First-principles data

| compound | symmetry | functional | density of states at the Fermi level [per eV per atom] |
|---|---|---|---|
| tetragonal titanium iron cobalt antimonide Ti2FeCoSb2 | P-4m2, #115 | r²SCAN | 0.33 |
| monoclinic yttrium manganese carbide Y2Mn2C3 | C2/m, #12 | r²SCAN | 0.33 |
| NbRh5Zn2 | I4/mmm | r²SCAN | 0.53 |
| rhombohedral Ho-Zn compound Ho2Zn17 | R-3m, #166 | r²SCAN | 0.21 |
| hexagonal praseodymium copper silicide PrCuSi | P6_3/mmc, #194 | r²SCAN | 0.44 |
| Ba2CuSnS5 | Cmc21 | r2SCAN+rVV10 | 0.31 |
| rhombohedral magnesium bismuth selenide Mg2BiSe | R-3m, #166 | r²SCAN | 0.24 |
| orthorhombic scandium zinc nitride Sc3ZnN | Imma, #74 | r²SCAN | 0.11 |
| YNiP | P63/mmc | r²SCAN | 0.53 |
| monoclinic Ni-Rh-Ir compound Ni3Rh2Ir2 | C2/m, #12 | r²SCAN | 1.10 |
| tetragonal ordered PdIn0.2Al0.8 | P4/mmm, #123 | r²SCAN | 0.29 |
| SrMo6Te8 | R-3 | r2SCAN+rVV10 | 0.44 |
| LaIr4Sn6 | I-42m | r²SCAN | 0.31 |
| orthorhombic Mn-Ni-Sn compound Mn2Ni5Sn | Pbam, #55 | r²SCAN | 0.37 |
| Hf6Sn2P | P-62m | r²SCAN | 0.34 |
| trigonal Ba-Sr-Pt-Ga compound BaSrPt2Ga2 | P-3m1, #164 | r²SCAN | 0.54 |
| tetragonal Sc-Mg-Co compound ScMg2Co | P4mm, #99 | r²SCAN | 0.42 |
| monoclinic vanadium platinum nitride V3PtN | C2/m, #12 | r²SCAN | 0.76 |
| cubic V-Mn-Ru-Al compound VMnRuAl | F-43m, #216 | r²SCAN | 0.54 |
| rock-salt ThN | Fm-3m | r²SCAN | 0.51 |
| orthorhombic calcium platinum germanide CaPtGe2 | Cmcm, #63 | r²SCAN | 0.30 |
| cubic barium copper rhodium oxide BaCu3Rh4O12 | Im-3, #204 | r2SCAN+U | 0.33 |
| orthorhombic zirconium palladium nitride Zr2PdN | Cmcm, #63 | r²SCAN | 0.83 |
| orthorhombic Ta-Nb-Pt compound TaNb6Pt | Amm2, #38 | r²SCAN | 0.58 |
| Sc5Rh4Cu | P4/mmm | r²SCAN | 0.36 |
| orthorhombic La-Ir-Pt-Zn compound La2IrPtZn4 | Amm2, #38 | r²SCAN | 0.45 |
| tetragonal Hf-Cr-In compound Hf2CrIn | P4/mmm, #123 | r²SCAN | 0.50 |
| orthorhombic nickel sulfide Ni2S | Cmc2_1, #36 | r²SCAN | 0.56 |
| monoclinic calcium gold antimonide Ca3Au8Sb3 | C2/m, #12 | r²SCAN | 0.28 |
| rhombohedral Y-Mn-Co compound Y2Mn2Co15 | R-3m, #166 | r²SCAN | 0.58 |
| triclinic hafnium sulfide Hf7S12 | P-1, #2 | r²SCAN | 0.30 |
| Zn12In | I4/mmm | r²SCAN | 0.30 |